Calculated properties

GaAlAs2 (P-4m2) at a substitutional Cd doping level of 1.4×10²¹/cm³ (12.5% of Al positions), ordered alloy, periodic array of neutral dopants, at the undoped r2SCAN lattice, no spin-orbit coupling by r2SCAN meta-GGA (remark: not checked against measurements) => conduction band energy at the Γ point with respect to the CBM in the pristine host 0.074 eV, change from undoped to doped in the band-edge-referenced energy of the conduction valley at k = 0 -0.030 eV, separation above the conduction band edge of the valley at 0.94 of the way from Γ to M, undoped host 0.303 eV, change in the conduction valley energy at 0.94 of the Γ→M path relative to the band edge due to doping 0.054 eV
P-4m2 GaAlAs2 with 6.8×10²⁰ Zn atoms/cm³ occupying 6.25% of the Al positions, ordered alloy, periodic array of neutral dopants, at the undoped r2SCAN lattice, no spin-orbit coupling by HSE06 on r2SCAN geometries (remark: not checked against measurements) => conduction band energy at the Γ point with respect to the CBM in the pristine host 0.051 eV, change from undoped to doped in the band-edge-referenced energy of the conduction valley at k = 0 -0.004 eV, separation above the conduction band edge of the valley at 0.94 of the way from Γ to M, undoped host 0.254 eV, change in the conduction valley energy at 0.94 of the Γ→M path relative to the band edge due to doping 0.024 eV
GaAlAs2 (P-4m2) at a substitutional Si doping level of 1.4×10²¹/cm³ (12.5% of Ga positions), ordered alloy, periodic array of neutral dopants, at the undoped r2SCAN lattice, no spin-orbit coupling by TASK on r2SCAN geometries (remark: not checked against measurements) => conduction band energy at the Γ point with respect to the CBM in the pristine host 0.159 eV, change from undoped to doped in the band-edge-referenced energy of the conduction valley at k = 0 -0.034 eV, separation above the conduction band edge of the valley at 0.94 of the way from Γ to M, undoped host 0.352 eV, change in the conduction valley energy at 0.94 of the Γ→M path relative to the band edge due to doping 0.023 eV
GaAlAs2 (P-4m2) with S on 3.12% of the As sites (6.8×10²⁰ cm⁻³), ordered alloy, periodic array of neutral dopants, at the undoped r2SCAN lattice, no spin-orbit coupling by r2SCAN meta-GGA (remark: not checked against measurements) => conduction band energy at the Γ point with respect to the CBM in the pristine host 0.074 eV, change from undoped to doped in the band-edge-referenced energy of the conduction valley at k = 0 -0.027 eV, separation above the conduction band edge of the valley at 0.94 of the way from Γ to M, undoped host 0.304 eV, change in the conduction valley energy at 0.94 of the Γ→M path relative to the band edge due to doping 0.031 eV